DFT results

Bi$_{2}$Se$_{3}$ (bismuth selenide), isolated sheet, bilayer, parallel stacking, Se above subsurface Se | PBE+D3(BJ) | computed band gap E$_{g}$: 0.49 eV
Pt (platinum) (I4/mmm, No. 139) | DFT-PBEsol | electronic density of states near the Fermi level (within about 0.4 eV): 1.066 states/eV per atom
WSSe, sheet, two layers, turned 180°, S over Se | LAK (remark: doubtful) | E$_{vac}$ − E$_{VBM}$: 4.41 eV
GaAlSc$_{2}$N$_{4}$ (P4/mmm, No. 123), 1/1 superlattice | vdW-DF-cx (remark: doubtful: the gap is so narrow that the bands may be inverted) | electron effective mass: 0.29 m₀
Pb2Sn2S2TeSe (Pc), 2 + 2 superlattice | DFT-PBEsol | volume: 27.1 Å³ per atom
Ti2CuRuNi2Al2 (P4mm), 1 + 1 superlattice | DFT-PBE | mass density: 6.606 g/cm³ | mean nearest-neighbour distance: 2.573 Å | lattice parameter a: 3.010 Å | c: 11.98 Å | Ru–neighbour distance averaged over the 14 closest atoms: 2.767 Å | Cu–neighbour distance averaged over the 14 closest atoms: 2.809 Å
NiCoSi$_{4}$ (P4/mmm, No. 123), 1/1 superlattice | DFT-PBEsol | volume: 12.6 Å³ per atom
Bi$_{2}$SeTe$_{2}$, isolated sheet, two monolayers in the same orientation, tellurium above tellurium | DFT (r2SCAN) | computed band gap E$_{g}$: 0.80 eV